Simulation summary

| Crystal | Symmetry | System | Functional | Remark | Result |
|---|---|---|---|---|---|
| orthorhombic Zn$_4$Cd$_2$S$_3$Se$_3$ | Pmm2 | bismuth-for-selenium substitution (site 2 of 3), 1 in 6 | HSE06 | doubtful: the cell isn't fully relaxed | substitution energy 3.15 eV |
| GaAl2C | P63/mmc | Cd substituting for Al, 1 in 36 | r2SCAN+D3(BJ) | - | density of states within about 0.4 eV of the Fermi level 0.240 states/eV per atom |
| orthorhombic HfAg$_2$Cs$_2$Se$_4$ | C222 | - | r²SCAN | - | lattice constant a 6.337 Å; lattice constant b 14.49 Å; lattice constant c 6.318 Å |
| TaPtS2Se2 | Cm | sheet, 2 layers | r²SCAN | - | calculated band gap 0.00 eV |
| hexagonal Ag$_4$YMg$_6$ | P$\bar{6}$m2 | neutral magnesium monovacancy (4-fold site), 33-atom cell | GAM | - | density of states within about 0.4 eV of the Fermi level 0.447 states/eV per atom |
| orthorhombic Al$_2$SrTe$_4$ | Cccm | antimony-for-tellurium substitution (site 2 of 2), 1 in 24 | HSE06 | - | calculated widest gap near the Fermi level 1.013 eV; calculated gap between filled and empty levels 0.704 eV; net spin moment of the cell 1 μB; largest spin moment on one atom 0.326 μB |
| rhombohedral CoCdC$_2$O$_6$ | R$\bar{3}$ | - | LC-ωPBE | doubtful | calculated widest gap near the Fermi level 10.02 eV |
| A15 SnNb$_3$ | Pm$\bar{3}$n | hafnium-for-niobium substitution, 1 in 24 | PBEsol | - | substitution energy 0.05 eV |
| Sn2Si3Ge | P21 | - | MACE-MPA-0 (machine-learned potential) | - | transverse speed of sound in a polycrystal 2.024 km/s; elastic Debye temperature 237.5 K |
| (001)-oriented orthorhombic Mg$_2$SiO$_4$ surface | Fddd | 13.5 Å film | SCAN+rVV10 | - | ionization energy 7.17 eV |
| monoclinic IrLa$_2$Ca$_2$ | P2/m | silver-for-iridium substitution, 1 in 6 | optB88-vdW | doubtful: it includes the strain energy of another functional's geometry | substitution energy 1.72 eV |
| (11$\bar{2}$0)-oriented rhombohedral Sc$_2$CSe surface | R3m | 5.6 Å film | TPSS | - | electron affinity 2.71 eV |
| (101)-oriented tetragonal NiNb$_4$As surface | P4/mcc | 3.9 Å film | PBEsol | - | density of states within about 0.2 eV of the Fermi level 0.977 states/eV per atom |
| tetragonal In$_2$Pd$_9$Y | P4/mmm | neutral palladium-on-indium antisite defect, 24-atom cell | TM | - | density of states within about 0.4 eV of the Fermi level 0.858 states/eV per atom |
| tetragonal Cu$_2$MgGeSe$_4$ | I$\bar{4}$2m | neutral copper-on-magnesium antisite defect, 32-atom cell, from the pure elements | N12 | - | formation energy 1.76 eV |
| orthorhombic SnZnSc | Pnma | - | PBEsol | - | density of states within about 0.4 eV of the Fermi level 0.525 states/eV per atom; shear modulus (Hill average) 35.72 GPa; Young's modulus (Hill average) 93.08 GPa; Poisson's ratio (Hill average) 0.303; longitudinal speed of sound in a polycrystal 4.418 km/s; transverse speed of sound in a polycrystal 2.349 km/s |